HSE06 gives Li on the Zn site adjacent to F at an interstitial site in monoclinic InGaZnO₄ in P2/m (Ga and Zn ordered in rows, charge +1, spin 3/2, about C1 symmetry, nucleus: Zn with 4 O at 1.94 to 1.98 Å, 4.22 Å from the atom with the most spin) (remark: the isotropic part lacks core polarization) a smallest-magnitude principal value of the ⁶⁷Zn hyperfine tensor of -7.25 MHz, a ⁶⁷Zn principal hyperfine coupling constant (intermediate in magnitude) of -8.54 MHz and a ⁶⁷Zn A-tensor principal value (largest by magnitude) of -9.27 MHz. HSE06 predicts that Al on the In site adjacent to Zn on the In site in bixbyite In₂O₃ in Ia-3 (charge 0, spin 1/2, on the In site with 6 O at a mean 2.18 Å and the In site with 6 O at a mean 2.19 Å, about C1 symmetry, nucleus: Zn with 4 O at 2.01 to 2.14 Å, part of the defect, 2.65 Å from the atom with the most spin) (remark: a lower, rearranged state exists; the isotropic part lacks core polarization) has a smallest-magnitude principal value of the ⁶⁷Zn hyperfine tensor of -14.6 MHz, a ⁶⁷Zn principal hyperfine coupling constant (intermediate in magnitude) of -17.4 MHz and a ⁶⁷Zn A-tensor principal value (largest by magnitude) of -18.0 MHz. HSE06 predicts that In on the Zn site adjacent to N on the O site in ZnO (charge +1, spin 1/2, about C1 symmetry, nucleus: Zn with 3 O at 1.96 to 1.99 Å and 1 N at 1.98 Å, 1.98 Å from the atom with the most spin) (remark: the isotropic part lacks core polarization) has a smallest-magnitude principal value of the ⁶⁷Zn hyperfine tensor of -11.4 MHz, a ⁶⁷Zn principal hyperfine coupling constant (intermediate in magnitude) of -16.5 MHz and a ⁶⁷Zn A-tensor principal value (largest by magnitude) of -22.0 MHz. HSE06 gives Ta on the Sn site adjacent to Zn on the Sn site in tetragonal rutile SnO₂ (charge +1, spin 1, about C1 symmetry, nucleus: Zn with 4 O at 1.94 to 2.22 Å, part of the defect, 2.31 Å from the atom with the most spin) (remark: the isotropic part lacks core polarization) a smallest-magnitude principal value of the ⁶⁷Zn hyperfine tensor of -6.12 MHz, a ⁶⁷Zn principal hyperfine coupling constant (intermediate in magnitude) of -7.00 MHz and a ⁶⁷Zn A-tensor principal value (largest by magnitude) of -7.35 MHz.